PET-MAD-S 1.6 (machine-learned potential) predicts that LaCuZnGa2 (I-4m2, no. 119) has a volume of 18.7 Å³/atom.